First-principles data

At the r2SCAN+rVV10 level, a freestanding (101)-oriented Hf0.5Zr0.5O2 thin film 4 cation layers thick, cut from the ferroelectric orthorhombic Pca2_1 phase (polar axis [001], Hf planes alternating with Zr planes, 1×2 cell, 1 × (O²⁻ adsorbed on the + face, O²⁻ removed from the − face) per 74 Å² cell) (remark: not checked against measurements; it may have no barrier to the lower form; only metastable) shows a surface stress along the cell's 5.04 Å edge (positive if tensile) of -0.58 N/m, a surface stress perpendicular to the cell's 5.04 Å edge (positive if tensile) of 5.61 N/m and a magnitude of the shear surface stress along the cell's 5.04 Å edge of 0.97 N/m.
According to r2SCAN+rVV10, a substrate-free HfO2 film 8 cation layers thick, cut parallel to the (112) plane of the tetragonal P42/nmc crystal (reference cell for hkl: 3.6 × 3.6 × 5.2 Å, adsorbate loading per face: 1 HCl per 36 Å²) (remark: not checked against measurements; it may have no barrier to the lower form; only metastable) has a surface stress along the cell's 5.04 Å edge (positive if tensile) of -2.12 N/m and a magnitude of the shear surface stress along the cell's 5.04 Å edge of 1.07 N/m.